- OH-terminated α-cristobalite SiO2(101) with 4.9 OH nm⁻² as single silanols, reaction Ge-O-H* + Ti(OMe)4 → Ge-O-Ti(OMe)3* + MeOH (next cycle's ligand exchange; following O-H* + GeCl4 → O-GeCl3* + HCl and then O-GeCl3* + H2O → O-GeCl2(OH)* + HCl and then O-GeCl2(OH)* + H2O → O-GeCl(OH)2* + HCl and then O-GeCl(OH)2* + H2O → O-Ge(OH)3* + HCl; the grafted Ge is bonded to one O of the surface), 1.63 nm² surface cell: HSE06-D3(BJ)//r2SCAN+rVV10 (remark: r2SCAN+rVV10 missed its lab check on barriers) activation barrier (from the adsorbed state) 0.51 eV, transition-state energy (relative to the separated reactants) -0.85 eV, reverse barrier (from the adsorbed products) 0.53 eV, overall barrier (largest rise from any state to a later one, desorption included) 0.56 eV